Computed values

ZnSiF6 in R-3 (600 K) was studied in r²SCAN, where its cubic-to-harmonic force ratio in percent at classical thermal displacements equals 20, its Γ_4ph as a percentage of Γ_total for heat-carrying phonons equals 21 and its wave-like tunneling share of κL in percent equals 18.